## Zr$_{4}$PtCu(110) slab in #123, 9.3 Å thick film
HSE06 hybrid DFT results
remark: doubtful: it includes the strain energy of another functional's geometry
surface energy: 1.82 J m-2

## Sc3Rh2Al in P4/mmm, (110) surface, 4.6 Å film
r2SCAN meta-GGA results
surface energy: 1.50 J m-2

## TaNbW$_{2}$(110) slab in #123, 4.5 Å thick film
HSEsol+SOC results
remark: doubtful: it includes the strain energy of another functional's geometry
surface energy: 3.36 J m-2

## Hf$_{4}$CN(100) slab in #109, 7.5 Å thick film
PET-OMat-S (machine-learned potential) results
surface energy: 1.93 J m-2

## Mg4RhAu2Ag in R-3m, (11-20) surface, 6.8 Å film
PET-MAD-S 1.6 (machine-learned potential) results
surface energy: 1.11 J m-2

## V7Mo2 in C2/m, (100) surface, 4.5 Å film
PET-OMAD-S (machine-learned potential) results
surface energy: 2.92 J m-2

## Nb$_{4}$Pt(100) slab in #69, 6.9 Å thick film
r2SCAN meta-GGA results
surface energy: 2.64 J m-2

## Ba$_{2}$SrAl$_{2}$As$_{4}$(010) slab in #12, 6.2 Å thick film
PET-OMat-S (machine-learned potential) results
surface energy: 0.72 J m-2

## PdNiIn$_{2}$(110) slab in #225, 9.0 Å thick film
MACE-MPA-0 (machine-learned potential) results
surface energy: 0.68 J m-2

## TiTaZnC in R3m, (11-20) surface, 9.2 Å film
HSE06 hybrid DFT results
remark: doubtful: it includes the strain energy of another functional's geometry
surface energy: 2.45 J m-2

## Tb$_{2}$BiO$_{2}$(101) slab in #139, 7.4 Å thick film
DFT (PBEsol) results
surface energy: 0.95 J m-2

## FrLiPo(100) slab in #129, 15.4 Å thick film
r2SCAN+SOC results
remark: doubtful: it includes the strain energy of another functional's geometry
surface energy: 0.24 J m-2

## Ti$_{3}$V(010) slab in #63, 8.4 Å thick film
HSE06 hybrid DFT results
remark: doubtful: it includes the strain energy of another functional's geometry
surface energy: 1.95 J m-2

## LiYS2 in I41/amd, (001) surface, 11.0 Å film
HISS results
remark: doubtful: it includes the strain energy of another functional's geometry
surface energy: 0.52 J m-2

## Zn$_{2}$SeTe(010) slab in #8, 10.4 Å thick film
Stillinger-Weber (force field) results
surface energy: 0.80 J m-2

## Cu3Al4 in R-3m, (11-20) surface, 5.6 Å film
optB88-vdW results
remark: doubtful: it includes the strain energy of another functional's geometry
surface energy: 1.27 J m-2

## Rb$_{2}$NaMnH$_{6}$(11$\bar{2}$0) slab in #164, 8.9 Å thick film
DFT (PBEsol) results
surface energy: 0.25 J m-2

## Na$_{6}$CdGe$_{2}$(010) slab in #12, 7.8 Å thick film
DFT (PBEsol) results
surface energy: 0.45 J m-2

## MgSc$_{2}$Ir(110) slab in #225, 11.7 Å thick film
BLYP results
remark: doubtful: it includes the strain energy of another functional's geometry
surface energy: 0.88 J m-2

## MgZnO$_{2}$(100) slab in #59, 4.5 Å thick film
rigid-ion Morse (force field) results
surface energy: 2.02 J m-2

## La$_{2}$IrPd(110) slab in #225, 5.0 Å thick film
r2SCAN+SOC results
remark: doubtful: it includes the strain energy of another functional's geometry
surface energy: 0.72 J m-2

## La4YSn3 in I4/mcm, (101) surface, 8.3 Å film
MACE-MPA-0 (machine-learned potential) results
surface energy: 0.76 J m-2

## Y$_{6}$AuSe$_{5}$(010) slab in #12, 6.1 Å thick film
SOGGA results
remark: doubtful: it includes the strain energy of another functional's geometry
surface energy: 1.11 J m-2

## B$_{2}$PAs(110) slab in #122, 8.2 Å thick film
HISS results
remark: doubtful: it includes the strain energy of another functional's geometry
surface energy: 2.00 J m-2